DFT results

[DFT (r2SCAN)] WIr2 (space group Cmcm), (010) surface: surface energy per unit area = 3.0 J/m^2
[DFT (r2SCAN)] orthorhombic Ge₂SiS₆ (space group No. 72), (103) slab (remark: perhaps lowered by a distortion): surface energy per unit area = 0.3 J/m^2
[r2SCAN+rVV10] cubic MgRu₂Sb (space group No. 225), (110) slab: surface energy per unit area = 2.0 J/m^2
[DFT (r2SCAN)] tetragonal C3A (Ca₃Al₂O₆) (space group No. 139), (001) slab: surface energy per unit area = 1.0 J/m^2